Calculated properties

[GW (G0W0@PBEsol)] BaSi4O9 [C2]: calculated Eg^dir = 6.714 eV
[optB86b-vdW] In2MoNaF6 [Fm-3m]: largest local spin magnetic moment μ_spin = 2.577 Bohr magnetons